DFT results

When tetragonal ZnRu<sub>3</sub>Hf<sub>4</sub> (space group P4/mmm, No. 123) (lattice fixed to that of Hf<sub>4</sub>Fe<sub>3</sub>Zn) is calculated with r2SCAN+rVV10, the density of states within about 0.2 eV of the Fermi energy is 0.212 states/eV per atom.

We ran DFT (PBEsol) on monoclinic Rh<sub>2</sub>CoSe<sub>4</sub> (space group C2/m, No. 12) and found that its density of states within about 0.2 eV of the Fermi energy is 0.691 states/eV per atom, its spin polarization P close to the Fermi level is -16.41 % and its maximum local spin moment is 0.564 μB.

We ran DFT (PBEsol) on monoclinic TaZr<sub>2</sub>C<sub>2</sub> (space group C2/c, No. 15) and found that its density of states within about 0.2 eV of the Fermi energy is 0.401 states/eV per atom, its isotropic shear modulus μ (Hill approximation) is 130.0 GPa, its Young's modulus (Voigt–Reuss–Hill average) is 318.4 GPa, its polycrystalline Poisson's ratio ν (Hill average) is 0.225, its aggregate compressional wave velocity V<sub>P</sub> is 6.407 km s⁻¹ and its transverse sound velocity v<sub>t</sub> of the polycrystalline aggregate is 3.819 km s⁻¹.

When hexagonal In<sub>3</sub>AgAu<sub>3</sub>Pd<sub>2</sub> (space group P-62m, No. 189) (under 5 GPa pressure) is calculated with PBEsol+SOC, the density of states within about 0.2 eV of the Fermi energy is 0.322 states/eV per atom.

We ran MS-B86bl on trigonal Cu<sub>2</sub>UAs<sub>2</sub> (space group P-3m1, No. 164) and found that its density of states within about 0.2 eV of the Fermi energy is 0.616 states/eV per atom, its spin polarization P close to the Fermi level is 97.47 % and its maximum local spin moment is 2.036 μB.

When tetragonal Rh<sub>2</sub>Ir<sub>3</sub> (space group I4/mmm, No. 139) is calculated with MS-B86bl, the density of states within about 0.2 eV of the Fermi energy is 1.039 states/eV per atom.

When Au8Ag (space group I4/mmm) is calculated with AM05, the density of states within about 0.2 eV of the Fermi energy is 0.270 states/eV per atom.

When ZrSnSSe3 (space group Cm) (+1.6% biaxial strain in the (100) plane) is calculated with rVV10, the density of states within about 0.2 eV of the Fermi energy is 0.284 states/eV per atom, the E<sub>strain</sub> is 3.686 meV atom⁻¹ and the ⟨σ<sub>∥</sub>⟩ (tension positive) is 1.402 GPa.